First-principles data

Within RPBE//rev-vdW-DF2, the reaction CH3CH2I* → C2H5* + I* on Rh(111) is found to have an activation barrier from the adsorbed reactant of 0.54 eV and an energy of the transition state relative to the gas-phase reactant of 0.22 eV.
HCOOH* → HCOO* + H* on Mo(110) precovered with 10.7 O/nm² (1.12 nm² surface supercell) was studied in rev-vdW-DF2 (remark: this method missed its lab check on clean surfaces' barriers; the layer rearranges into a lower form than its reference; the layer has a lower arrangement that the search missed; counts from the reactant's rearranged layer; the top may be too high, as its layer is in a higher form than the reactant's), where its activation barrier from the adsorbed reactant equals 0.99 eV and its reverse activation barrier from the separately adsorbed products equals 2.09 eV.
Within r2SCAN+rVV10//rev-vdW-DF2, the reaction Al(CH3)3* → Al(CH3)2* + CH3* on Al-terminated RuAl(100) precovered with 2.8 CH3 per nm² (1.07 nm² surface supercell) (remark: the same calculation in rev-vdW-DF2 missed its lab check on clean surfaces' barriers) is found to have an activation barrier from the adsorbed reactant of 1.14 eV, an energy of the transition state relative to the gas-phase reactant of -0.72 eV and an energy of the transition state less that on the clean surface, both relative to the gas of -0.13 eV.
Within r2SCAN+rVV10//rev-vdW-DF2, the reaction (CH3)3CNH2* → CH3C(CH2)(CH3)NH2* + H* on Ru(0001) (remark: the same calculation in rev-vdW-DF2 missed its lab check) is found to have an activation barrier from the adsorbed reactant of 0.56 eV and an energy of the transition state relative to the gas-phase reactant of -1.09 eV.
Within RPBE//rev-vdW-DF2, the reaction Al(MeCp)* → Al* + (MeCp)* on Al/Sc-terminated Al3Sc(111) (remark: DFT didn't follow the whole path) is found to have an activation barrier from the adsorbed reactant of 0.73 eV and an energy of the transition state relative to the gas-phase reactant of -0.51 eV.
the decomposition of chemisorbed or physisorbed SiCl3 to surface-bound SiCl2 and Cl on Co/Si-terminated CoSi(100) was studied in rev-vdW-DF2 (remark: this method missed its lab check), where its activation barrier from the adsorbed reactant equals 0.12 eV.
Within rev-vdW-DF2, the decomposition of surface-bound SiBr3N(CH3)2 to surface-bound N(CH3)2 and SiBr3 on silicon-terminated tetragonal MoSi2(112) (remark: this method missed its lab check; only an estimate, as no saddle converged) is found to have an activation barrier from the adsorbed reactant of 0.89 eV and an energy of the transition state relative to the gas-phase reactant of -0.14 eV.
the reaction CH2CHCCH* → CH2CHCC* + H* on Al/Ir-terminated IrAl(110) was studied in r2SCAN+rVV10//rev-vdW-DF2 (remark: the same calculation in rev-vdW-DF2 missed its lab check), where its activation barrier from the adsorbed reactant equals 1.70 eV and its energy of the transition state relative to the gas-phase reactant equals -1.64 eV.
Within optB88-vdW//rev-vdW-DF2, the reaction acac* → CH3C(O)CHC(CH2)O* + H* on Ni/Si-terminated NiSi(010) (axes b < a < c) (acac: acetylacetonate) (remark: the same calculation in rev-vdW-DF2 missed its lab check) is found to have an activation barrier from the adsorbed reactant of 1.17 eV.
Within r2SCAN+rVV10//rev-vdW-DF2, SiFI2* → SiFI* + I* on the Si-terminated NiSi2(111) surface (remark: the same calculation in rev-vdW-DF2 missed its lab check) is found to have an activation barrier from the adsorbed reactant of 0.72 eV.
the reaction Al(N(CH3)2)Br2* → AlBr2* + N(CH3)2* on Al-terminated Al3Ta(110) was studied in rev-vdW-DF2 (remark: this method missed its lab check), where its activation barrier from the adsorbed reactant equals 1.08 eV and its energy of the transition state relative to the gas-phase reactant equals -1.74 eV.
Cl atom transfer from adsorbed SiCl2F2 to the Si-terminated C54-TiSi2(111) surface, leaving SiClF2* was studied in optB88-vdW//rev-vdW-DF2 (remark: the same calculation in rev-vdW-DF2 missed its lab check), where its activation barrier from the adsorbed reactant equals 0.65 eV and its energy of the transition state relative to the gas-phase reactant equals 0.24 eV.